Q: What does DFT-HSE06 give for a vacancy of Si next to interstitial O in beta-Si3N4 [P63/m] (charge +3, spin 1/2, about C1 symmetry, nucleus: N with 1 N at 1.36 Å and 2 Si at 1.77 to 1.83 Å, 1.36 Å from the atom with the most spin)?
A: The isotropic part of the nitrogen-14 hyperfine tensor is 3.16 MHz, the axial part b of the ¹⁴N hyperfine interaction (A∥ = a_iso + 2b) is 6.33 MHz, the ¹⁴N quadrupole coupling constant e²qQ/h is 5.79 MHz, the electric field gradient asymmetry parameter is 0.70, the site spin magnetisation (Voronoi-cell integration) is 0.107 electrons and the integrated s spin density inside the atomic PAW sphere is 0.002 electrons.